Simulation summary

gaseous W(NtBu), name: (tert-butylimido)tungsten
functional: ωB97M-V//ωB97X-D3(BJ)
W 6s component of the MO emptied upon vertical ionization: 84 %
W 5d component of the MO emptied upon vertical ionization: 11 %
fraction of the orbital vacated by vertical ionization not spanned by the occupied free-atom shells: 4 %
r<sub>rms</sub> of the orbital vacated on vertical ionisation: 1.9 angstrom

gaseous WF(OH), name: fluoro(hydroxo)tungsten
functional: ωB97M-V//ωB97X-D3(BJ)
remark: a ground state's spin is unsure
W 6s component of the MO emptied upon vertical ionization: 67 %
W 5d component of the MO emptied upon vertical ionization: 32 %
r<sub>rms</sub> of the orbital vacated on vertical ionisation: 1.7 angstrom